Simulation summary

Calculations on the recoil ejection of O from the surface of bare anatase TiO2(101) (kick along the outward normal to the O atom, which has 2 O-Ti bonds to the surface and is outermost, 1.16 nm² cell at 0 K) with r2SCAN (remark: on a coarse k-mesh that may miss the band edges) yield a calculated electronic band gap of the surface slab before the recoil impulse of 2.86 eV.